Simulation summary

| Compound | Case | Method | Result |
|---|---|---|---|
| monocation [Ru(C$_{2}$H$_{8}$N$_{2}$)(OH)(H$_{2}$O)$_{3}$]⁺ in water solution | octahedral, singlet, ligand bound by 2 amine N; ligand, in any protonation state: ethylenediamine | B3LYP-D4/C-PCM with 12 explicit outer waters | mean ruthenium–amine nitrogen bond length 2.101 angstrom; average ruthenium–hydroxide bond distance 2.129 angstrom; ⟨r(Ru–OH2)⟩ 2.212 angstrom; total number of HBs donated to the outer solvating waters 8; no. of H-bonds accepted from outer H₂O 5 |
| [RuO$_{3}$(C$_{2}$H$_{5}$NO$_{2}$)(H$_{2}$O)] (solvent: water) | trigonal bipyramidal, triplet, ligand bound by 1 amine N, protonated at carboxyl O; ligand, in any protonation state: glycinate | B3LYP-D4/C-PCM with 12 explicit outer waters | mean ruthenium–amine nitrogen bond length 2.095 angstrom; Ru–oxo bond length (avg.) 1.746 angstrom; ⟨r(Ru–OH2)⟩ 2.116 angstrom; total number of HBs donated to the outer solvating waters 4; no. of H-bonds accepted from outer H₂O 6 |